First-principles data

We ran HSE06 hybrid DFT on Zn8Se4Te3S (R3m) and found that its energy of mixing from Zn2SeTe and Zn2SeS in the R3m structure is 12.40 meV/atom.

We ran AM05 on Zn8Se4TeS3 (R3m) (remark: doubtful: it includes the strain energy of another functional's geometry) and found that its energy of mixing from Zn2SeTe and Zn2SeS in the R3m structure is 13.38 meV/atom.